crystal & symmetry & theory & result \\
\hline
rhombohedral Ac1 Ir1 O6 Ra2 & R-3, rhombohedral & hybrid DFT (HSE06) & theoretical bandgap energy 1.16 eV \\
cubic Bi1 Pd1 Yb1 & F-43m, cubic & r²SCAN+rVV10 & magnetic moment 0.00 μB/atom \\